Computed values

According to r2SCAN meta-GGA, SrCuZnF7 (space group Imma) has a cell volume per atom of 13.8 Å³ per atom.